DFT results

HSEsol run on α-beryllium oxide, (V(Be) + V(Be)) complex, lowest formation energy configuration for each q (remark: not checked against measurements) finished: lowest principal value of the elastic dipole (positive if it expands the crystal) (charge -2, Fermi level at the valence band top) = 2.8 eV, middle principal value of the elastic dipole (positive if it expands the crystal) (charge -2, Fermi level at the valence band top) = 11.6 eV, highest principal value of the elastic dipole (positive if it expands the crystal) (charge -2, Fermi level at the valence band top) = 13.2 eV